DFT results

r2SCAN predicts that a substrate-free layer, 3.09 nm thick, parallel to the (101) plane of Os₂Al₃ (I4/mmm, No. 139) (51-layer slab, Al-terminated on both sides, outermost Al–Al interlayer spacing 0.59 Å before relaxation, transport along [010] at 300 K, projected onto atomic spheres) (remark: magnetic here, unlike the bulk, perhaps spuriously; functionals differ widely on its moments) has a ballistic conductance projected onto layer 1 from the top (Al), normalised to the total of 0.3 %, a ballistic conductance projected onto layer 2 from the top (Al), normalised to the total of 0.7 %, a ballistic conductance projected onto layer 3 from the top (Os), normalised to the total of 5.7 %, a ballistic conductance projected onto layer 4 from the top (Os), normalised to the total of 3.1 %, a ballistic conductance projected onto layer 5 from the top (Al), normalised to the total of 0.4 % and a ballistic conductance projected onto layer 6 from the top (Al), normalised to the total of 0.2 %.
r2SCAN predicts that a free-standing 1.1 nm thick (100) film of CoSi (P213) (20 atomic layers, both faces Co/Si-terminated and cut 0.87 Å above the next Co/Si layer, with 5.2 N atoms/nm² adsorbed in an ordered layer on the top face, 300 K, current along the more conductive in-plane <100> axis, by projection on atomic spheres) (remark: magnetic here, unlike the bulk, perhaps spuriously; functionals differ widely on its moments; the adsorbed layer is unstable against desorbing as molecules) has a ballistic conductance projected onto layer 12 from the top (Co), normalised to the total of 9.3 %, a ballistic conductance projected onto layer 13 from the top (Co), normalised to the total of 8.9 %, a ballistic conductance projected onto layer 14 from the top (Si), normalised to the total of 0.7 %, a ballistic conductance projected onto layer 15 from the top (Si), normalised to the total of 0.6 %, a ballistic conductance projected onto layer 16 from the top (Co), normalised to the total of 7.6 % and a ballistic conductance projected onto layer 17 from the top (Co), normalised to the total of 14.3 %.
r2SCAN predicts that a substrate-free layer, 2.95 nm thick, parallel to the (001) plane of NbAs (I4₁md, No. 109) (20 at. layers, dissimilar faces, top Nb-term. with ordered N(ads), 8.3 at./nm², T = 300 K, I ∥ lower-conductance in-plane <100>, atomic-sphere-projected) has a ballistic conductance projected onto layer 12 from the top (As), normalised to the total of 0.7 %, a ballistic conductance projected onto layer 13 from the top (Nb), normalised to the total of 4.7 %, a ballistic conductance projected onto layer 14 from the top (As), normalised to the total of 1.3 %, a ballistic conductance projected onto layer 15 from the top (Nb), normalised to the total of 8.2 %, a ballistic conductance projected onto layer 16 from the top (As), normalised to the total of 1.0 % and a ballistic conductance projected onto layer 17 from the top (Nb), normalised to the total of 7.1 %.
r2SCAN predicts that a substrate-free layer, 2.95 nm thick, parallel to the (110) plane of TiAl (P4/mmm, No. 123) (Miller indices referred to the 4-atom cell, 21-layer slab with symmetric Al termination, T = 300 K, transport along [11̄0], atomic-sphere projection) (remark: magnetic here, unlike the bulk, perhaps spuriously; functionals differ widely on its moments) has a ballistic conductance projected onto layer 1 from the top (Al), normalised to the total of 0.9 %, a ballistic conductance projected onto layer 2 from the top (Ti), normalised to the total of 9.3 %, a ballistic conductance projected onto layer 3 from the top (Al), normalised to the total of 0.5 %, a ballistic conductance projected onto layer 4 from the top (Ti), normalised to the total of 7.1 %, a ballistic conductance projected onto layer 5 from the top (Al), normalised to the total of 0.5 % and a ballistic conductance projected onto layer 6 from the top (Ti), normalised to the total of 9.6 %.
r2SCAN gives a substrate-free layer, 1.24 nm thick, parallel to the (010) plane of TiSi₂ (Fddd, No. 70) (cell setting a shortest and c longest, 18 layers thick, Si termination top and bottom with the cut 0.72 Å above the next Ti layer, ordered adsorbed N at 4.9 nm⁻² on the top side only, 300 K, current flowing along [100], decomposed by projecting onto atomic spheres) (remark: partly reconstructed from the ideal cut) a ballistic conductance projected onto layer 6 from the top (Si), normalised to the total of 1.5 %, a ballistic conductance projected onto layer 7 from the top (Si), normalised to the total of 1.4 %, a ballistic conductance projected onto layer 8 from the top (Ti), normalised to the total of 10.9 %, a ballistic conductance projected onto layer 9 from the top (Si), normalised to the total of 1.5 %, a ballistic conductance projected onto layer 10 from the top (Si), normalised to the total of 1.3 % and a ballistic conductance projected onto layer 11 from the top (Ti), normalised to the total of 12.9 %.